DFT results

compound  system  functional  remark  result
Cl_N in free-standing monolayer h-BN  -  HSE06 hybrid DFT  depends on the cell's size; not checked against measurements  formation energy when neutral (from Cl2 gas and N2 gas) 4.73 eV
a-InGaZnO$_{4}$  H atom (neighbours Zn at 1.71 Å (which has 3 O), In at 1.82 Å (4 O); nearest O at 2.59 and 2.68 Å) at an O vacancy holding two H (charge 0; as two H on metals; the missing O was bonded to 2 In, 1 Ga and 1 Zn; nearest metals In at 2.1 Å, Zn at 2.2 Å, Ga at 2.3 Å, In at 2.6 Å and Zn at 3.0 Å)  r2SCAN meta-GGA  such values missed their lab check, which had only other elements; a learned potential made the glass  quadrupole coupling C_Q of ²H 0.071 MHz; field-gradient asymmetry η 0.26
a-HfO$_{2}$ with a surface OH coverage of 6.7 per nm²  reaction O-H* + Ru(tmm)(CO)3 → O-Ru(CO)3(tmm·H)* (Ru(tmm)(CO)3 = tricarbonyl(trimethylenemethane)ruthenium) at a full inhibitor layer of butylphosphonic acid (bound by BuPO3H2 + OH* → PC4H10O3* + H2O; 3.3 per nm²), 1.19 nm² cell  HSE06-D3(BJ)//r2SCAN+rVV10  not checked against measurements; one patch of a glass that a learned potential made  reaction energy (from the separated reactants to the adsorbed products) 0.71 eV
oxygen interstitial near the heterointerface of an amorphous HfO$_{2}$ film on amorphous SiO$_{2}$  2.2 Å into the amorphous SiO2 from interface 2, bonded to 1 O + 1 Si at charge 0, bonded to 1 Hf + 1 Si at charge -2  HSE06 hybrid DFT  one site in one model; the defect moves or rebonds away from this site; this method missed its lab check  isotropic O-17 hyperfine coupling of the atom with the most spin (charge state -1) -64.4 MHz
the aqueous cleavage of the Si-H bond of Si(BH3⁻)(SiH3)(OH)-H (a cluster model of silicon with boron) by F⁻  3 further explicit waters, etchant at 1 mol/L, associative path  DLPNO-CCSD(T)/CBS//B3LYP-D4 plus ωB97M-V/SMD solvation  this method missed its lab check; continuum solvation is poor at so high a charge  Gibbs energy of the reactant complex relative to the separated reactants (25 °C) 25.9 kJ/mol; Gibbs energy of the first transition state relative to the separated reactants (Si-F forms, 25 °C) 114.8 kJ/mol; Gibbs energy of the intermediate relative to the separated reactants (adduct, 25 °C) 98.5 kJ/mol; Gibbs energy of the second transition state relative to the separated reactants (Si-H breaks and 2 H transfers, 25 °C) 116.6 kJ/mol; Gibbs energy of the product complex relative to the separated reactants (25 °C) -27.3 kJ/mol
gas-phase dissociative ionization e⁻ + Ti(NH2)3(NMe2) → Ti(NH2)3⁺ + NMe2 + 2 e⁻  -  PBE0-D3(BJ)//ωB97X-D3(BJ)  not checked against measurements  thermochemical threshold energy at 0 K 9.44 eV
gas-phase protolysis MoH2Cp2 + N2H4 → MoH(NH2NH)Cp2 + H2  -  transition-state theory with Eckart tunneling on PBE0-D3(BJ)//ωB97X-D3(BJ)  the same calculation in ωB97M-V missed its lab check on rates; one step's saddle wasn't found in DFT  log10 of the rate constant in cm³ molecule⁻¹ s⁻¹ (100 °C, high-pressure limit) -50.4; log10 of the rate constant in cm³ molecule⁻¹ s⁻¹ (200 °C, high-pressure limit) -42.8; log10 of the rate constant in cm³ molecule⁻¹ s⁻¹ (300 °C, high-pressure limit) -37.8; log10 of the rate constant in cm³ molecule⁻¹ s⁻¹ (400 °C, high-pressure limit) -34.3
O_i in amorphous Ga$_{2}$O$_{3}$  at a site where it rests at charge 0 as a peroxide ion, with O bonded to Ga at 1.93 Å, Ga at 2.05 Å, and O bonded to Ga at 1.85 Å, Ga at 2.02 Å  HSE06 (relaxed in HSE06)  a learned potential made the glass; not checked against measurements, and a related check on crystals missed; one site in one model  transition level below conduction band (0/-1) 1.45 eV; transition level below conduction band (-1/-2) 2.22 eV; transition level above valence band (0/-2) 1.86 eV; transition level above valence band (0/-1) 2.24 eV; transition level above valence band (-1/-2) 1.48 eV
O atom loss from gaseous WO$_{2}$F to form WOF  -  ωB97M-V//ωB97X-D3(BJ)  not checked against measurements  bond dissociation energy at 0 K 7.03 eV
substitutional manganese impurity on a host site 0.7 Å below the stepped (211) face of iridium  -  BEEF-vdW on rescaled rev-vdW-DF2 geometries  the same calculation in rev-vdW-DF2 missed its lab check on pure metals  substitution energy (Mn taken from a free Mn atom, Ir returned to solid Ir) -4.12 eV; segregation energy (from the like site 4.6 Å deep, negative if this site is favored) -0.22 eV
Ru(acac)3 adsorbed on Ru(0001), with a quarter layer of O in hcp hollows (2×2)  coverage 0.57 per nm², intact  rev-vdW-DF2  not checked against measurements; partly dissociated, with a bond stretched by over 18%  adsorption energy (negative if bound) -1.93 eV
monoclinic (P21/c) Hf0.5Zr0.5O2 with Y on 6.25% of the cation sites and Ta on 6.25% of the cation sites  stress-free, one quasi-random Hf14Zr14Y2Ta2O64 cell  r2SCAN+rVV10  -  effective coordination number of Ta 6.6; mean bond length of Ta 2.046 Å; effective coordination number of O 3.4; mean bond length of O 2.133 Å